Calculated properties

Formula & System & Method & Mean bond length ⟨r⟩ of the stretching bonds [angstrom] \\
\hline
Q³ α-cristobalite SiO₂(101) surface (4.9 SiOH nm⁻²) & band of the antisymmetric Ru-C stretch of CH bonded to two C and Ru (mixed with the skeletal bend at CH bonded to two C and Ru; one mode per cell) at the reacting site before the step O-Ru(C5H5)* + HCOOH → O-Ru(O2CH)* + CpH (earlier: RuCp2 binds at O-H and loses Cp as CpH), 1.6 nm² supercell & rev-vdW-DF2 & 2.096 \\